Task: estimate the r2SCAN (on a learned potential's structures, which DFT didn't relax again where its forces were small, with any size correction from that potential's own relaxations) result for fluorite-type F2Hg (ion: F, by: vacancy, directions: 1).
Answer: fluorine vacancy migration energy 0.17 eV